Formula & Symmetry & System & Theory & Remark & Result \\
\hline
HfZr4N4 & I4/m & - & r2SCAN meta-GGA & - & length of lattice vector a 7.171 Å; cell length c 4.663 Å; volumetric mass density 8.303 g/cc; mean nearest-neighbour (NN) spacing 2.214 Å \\
Ag$_5$Pt & C2/m & - & DFT (PBEsol) & doubtful: two programs disagree under PBEsol & cell volume per atom 16 Å³ per atom \\
MnLiKCl$_6$ & P312 & - & DFT (PBEsol) & - & total magnetic moment per atom 0.3 Bohr magnetons per atom \\
GaCo$_4$Y$_4$ & C2/m & - & HSE06 hybrid DFT & doubtful: it relaxed to a cell whose proportions differ from the given one's by over 8% & cell volume per atom 19 Å³ per atom \\
Ni1 Os2 Pd1 Sn4 Ta4 & I$\bar{4}$ & biaxially strained by +3% in the (001) plane & PET-OMat-S+D3(BJ) (machine-learned potential) & - & cell volume per atom 20 Å³ per atom \\
C$_{18}$H$_8$N$_4$O$_2$ & C2/m & -1% uniaxial strain along [100] & r2SCAN+D3(BJ) & - & d$_{max}$ from N to its first coordination shell 1.359 Å; mean transverse strain ε$_{trans}$ 0.435 % \\
MgAl2GeO6 & R-3 & - & r2SCAN meta-GGA & - & E$_{onset}$ (α = 10 μm⁻¹) 6.226 eV; spectral reflectance at 589 nm 7.305 %; refractive index at 589 nm 1.741; optical constant k at λ = 589 nm 0.000; refractive index at 193 nm 2.041; optical constant k at λ = 193 nm 0.199 \\
LiKSe & P4/nmm & - & MS2 & doubtful: it includes the strain energy of another functional's geometry & E$_{form}$ -1.3 eV per atom \\